Computed values

SevenNet-l3i5 (machine-learned potential) run on Gd₂B₃C₂ (space group Cmmm), (0 1 0) slab, 20.5 Å film finished: surface energy per unit area = 2.61 J/m^2
r2SCAN+SOC run on Zn₃La₄Si₅ (space group P-6m2), Hg-for-Zn substitution (site 2 of 2), 1 in 9 finished: DOS within ~0.4 eV of EF = 0.430 states/eV per atom